{"compound": "gas-phase dissociation GeMe(SiH3) → Ge(SiH3) + CH3", "method": "r2SCAN-D4//ωB97X-D3(BJ)", "remark": "not checked against measurements", "BDE(0 K) [eV]": 2.46}
{"compound": "RhSi(011) surface reaction cyclo[CH(SiH)CHCHCHCH]* → cyclo[CH(Si)CHCHCHCH]* + H* (MnP-type phase, silicon termination, unit cell with b < a < c)", "method": "rev-vdW-DF2", "remark": "not checked against measurements", "surface reaction energy ΔE, each adsorbate in its own cell [eV]": 0.32}
{"compound": "sublimation Ga2(C7H17N2O)2(Me)4(s) → Ga2(C7H17N2O)2(Me)4(g) (C7H17N2O has SMILES CN(C)CC([O-])CN(C)C)", "system": "molecular crystal, space group P-1, 1 formula unit per primitive cell, hypothetical packing copied from the In analogue, an ordered model of a disordered crystal", "method": "rev-vdW-DF2", "remark": "this method missed its lab check on differences between like compounds; this functional's sublimation energies depend on the pseudopotentials", "electronic sublimation energy (no vibrational corrections) [kJ mol⁻¹]": 138.9, "estimated sublimation enthalpy ΔH_sub at 298 K (static ΔE_sub − 2RT) [kJ mol⁻¹]": 134.0, "negative of the intermolecular lattice energy [kJ mol⁻¹]": 149.7, "negative of the monomer deformation energy in the crystal (−E_def) [kJ mol⁻¹]": -10.8}
{"compound": "N-for-O substitution in amorphous In-Zn oxide with 5 In to every 1 Zn", "system": "O site, original bond lengths 2.07 Å (Zn) and 2.16, 2.19, 2.33 Å (In)", "method": "DFT (r2SCAN)", "remark": "a learned potential made the glass; not checked against measurements, and a related check on crystals missed; one site in one model; includes a lasting rearrangement of the glass", "trap level Et − Ev (1+/1-) [eV]": 0.76}